First-principles data

According to HSE12, a (100)-oriented surface of tetragonal Ti-Rh-Zn compound TiRh5Zn2 [I4/mmm, no. 139] (9.8 Å thick layer) has a theoretical band gap of 0.00 eV. According to HSE06, a (100)-oriented surface of monoclinic GaI2 (gallium iodide) [C2, no. 5] (16.5 Å thick layer) has a theoretical band gap of 3.39 eV.